At the DFT (r2SCAN) level, CaMg₂Pt [Cmcm, No. 63] shows a density of 5.20 g/cm³, an energy above competing phases of -9 meV/atom, a cohesive energy of 3.47 eV/atom and a states at Fermi level of 0.55 per eV per atom.

At the DFT (LDA) level, L21 ScPd₂Al shows a density of 7.78 g/cm³, an energy above competing phases of -33 meV/atom and a states at Fermi level of 0.47 per eV per atom.

According to r2SCAN+rVV10, CdGaSbTe [R3m, No. 160] has a density of 5.72 g/cm³, an energy above competing phases of 42 meV/atom and a cohesive energy of 2.73 eV/atom.

At the DFT (r2SCAN) level, YMg2Ga4 [Immm] shows a density of 4.85 g/cm³, an energy above competing phases of 6 meV/atom, a cohesive energy of 3.12 eV/atom and a states at Fermi level of 0.31 per eV per atom.

At the r2SCAN+rVV10 level, CaPb₂ [C2/m, No. 12] shows a density of 8.60 g/cm³, an energy above competing phases of 47 meV/atom, a cohesive energy of 3.25 eV/atom and a states at Fermi level of 0.47 per eV per atom.

At the DFT (r2SCAN) level, ZrMn₆Ge₆ [P6/mmm, No. 191] shows a density of 7.72 g/cm³, an energy above competing phases of 5 meV/atom, a cohesive energy of 4.00 eV/atom and a states at Fermi level of 0.28 per eV per atom.

According to r2SCAN+rVV10, K₂SnS₂ [P2₁/c, No. 14] has a density of 2.79 g/cm³, an energy above competing phases of 46 meV/atom and a cohesive energy of 3.38 eV/atom.

According to r2SCAN+U, PbCo₇B₁₆O₃₂ [C2, No. 5] has a density of 4.66 g/cm³ and an energy above competing phases of 90 meV/atom.